Computed values

r2SCAN gives Co2H in Pbcn a maximum local moment m_max of 1.68 μ_B, a magnetization of 1.65 T, an abs(P(EF)) of 65 % and a magnetic energy difference ΔE = E_other − EFM (lowest-energy other order) of 146 meV per magnetic atom. derived from HSE06, and from the study of doping limits (r2SCAN, against HSE06's band edges) predicts that MgSc8(SH)6Se2S8 in C2 has a width of the Fermi-level window between the doping limits of 0.54 eV. r2SCAN predicts that the (110) face of TiMo2P in I-42m has an electron work function of 3.73 eV. r2SCAN gives Rb3MgRh3Sn3O14 in P1 an enthalpy of formation of -1.62 eV atom⁻¹. r2SCAN+rVV10 predicts that InAsS4 in I-4 has a modulus of rigidity (G) of 12 GPa and an E-modulus of 31 GPa. r2SCAN predicts that CsCuCl2 in I4/mcm has a K0 of 13 GPa. r2SCAN predicts that ZnTa2O6 (zinc tantalate) in R3 has a modulus of rigidity (G) of 73.8 GPa and an E-modulus of 191 GPa. r2SCAN gives Ba8SiO6 in I4/mmm a crystallographic density Dx of 5.41 g/cm3, a ΔE vs. competing phases of 33 meV/atom and an energy of cohesion of 4.81 eV atom⁻¹. HSE06+D3 gives TlBi4In7S18 in Pm an enthalpy of formation of -0.58 eV atom⁻¹. r2SCAN predicts that the point defect He(i) in Ca2Zr10Bi2N5 in I-4m2 has a binding energy (BE) of one additional He atom of -0.87 eV, a relaxation volume Ω_rel of an interstitial helium atom of 5.2 Å3 and a Δμ_tot of the cell upon incorporation of a single He atom of 0.00 μ_B. HSE06 predicts that Al2Si34C35O in Pmm2 has a computed bandgap energy of 2.10 eV. r2SCAN gives GdAsO3 in Pnma a modulus of rigidity (G) of 42 GPa and an E-modulus of 111 GPa.